DFT results

Formula & Symmetry & Functional & Volume [Å³ per atom] \\
\hline
MgAgP & P4/nmm & DFT-HSE06 & 17.7 \\